Calculated properties

With PBEsol, we obtain for niobium at the silicon position in β-Si3N4 (#176) (doped with 16.7% niobium) (remark: doubtful) a net μ_spin per cell of 0.250 μ_B. Calculations on the (100) surface of Ga2STe2 (Imm2) (12.3 Å film) with HSE06 yield a theoretical minimum direct band gap of 2.477 eV. Calculations on zirconium at the gallium position in GaCr2C MAX phase (doped with 25% zirconium) with OFR2 yield an electronic DOS in a window of about ±0.4 eV centered on the Fermi energy of 0.897 states/eV per atom. With r2SCAN, we obtain for HfCu2Se3 (#12) a me* of 0.80 m0. Calculations on the (10-11) face of InZn2Ba4 (#166) (t_film = 4.9 Å) with HSE06 yield a theoretical energy gap of 0.00 eV. Calculations on antimony at the sulfur position in β-GaS (1-in-16 replacement) with HSE06+D3(BJ) yield a theoretical E_gap (HOMO-LUMO) of 0.000 eV. With OFR2, we obtain for a neutral vacant indium site (site 3 of 4) in In8P7As (#47) (32-atom supercell) an electronic DOS in a window of about ±0.4 eV centered on the Fermi energy of 0.522 states/eV per atom. Calculations on a neutral vacant silver site in Al4Cu2Ag (#166) (28-atom supercell) with r2SCAN yield an electronic DOS in a window of about ±0.4 eV centered on the Fermi energy of 0.273 states/eV per atom.